DFT results

In2AlN3 (Pm, no. 6); DFT-HSE06; mean nearest-neighbour (NN) distance of aluminum for a coordination number of 4 1.938 angstrom
PbReF6 (R-3, no. 148); DFT-r2SCAN (remark: doubtful: it relaxed to a cell whose proportions differ from the given one's by over 8%); softest optical mode frequency at q = 0 (negative if unstable) 81.30 cm^-1
Tl2KGaF6 (Fm-3m, no. 225); DFT-PBEsol; volume per atom 16.9 Å^3/atom
BaMg4Sn2Si (P4/mmm, no. 123); DFT-r2SCAN; softest optical mode frequency at q = 0 (negative if unstable) 57.32 cm^-1
Bi2Se3 (bismuth triselenide) (P2_1/m, no. 11); DFT-HSE06; softest optical mode frequency at q = 0 (negative if unstable) 37.45 cm^-1
PbGeSi3 (R3m); DFT-HSE06 (remark: doubtful: it includes the strain energy of another functional's geometry); enthalpy of formation 0.26 eV/atom
Mg2AuGaS4 (I-42m); DFT-r2SCAN; volume per atom 21.9 Å^3/atom
YAgGe2S4 (P2/m, no. 10); RS-DDH; computed minimum direct band gap 1.394 eV